First-principles data

| compound | space group | system | theory | d$_{min}$(Cd–P), q = 0 [angstrom] | magnitude of the Cd displacement from its lattice site for defect charge 0 [angstrom] | d$_{min}$(Cd–P), q = -1 [angstrom] | magnitude of the Cd displacement from its lattice site for defect charge -1 [angstrom] |
|---|---|---|---|---|---|---|---|
| InAl$_3$P$_4$ | P$\bar{4}$3m | Cd on the Al site ($\mathrm{Cd_{Al}}$), ordered phase of the alloy | r2SCAN | 2.51 | 0.11 | 2.54 | 0.01 |